| formula | space group | system | functional | result |
|---|---|---|---|---|
| Pd5Se8 | P-1 | - | r²SCAN | volume 25.0 Å^3/atom |
| Mo15 Nb1 | Pm3̄m, no. 221 | without spin polarization | r²SCAN | volume 15.8 Å^3/atom |
| Li2Cu4S3 | C2/m | - | the study of doping limits (r2SCAN, against HSE06's band edges) | depth of the n-type pinning level below the bottom of the conduction band 0.86 eV |
| La16Si11Sb | P-4 | (112) surface | r²SCAN | specific surface energy 0.96 J/m² |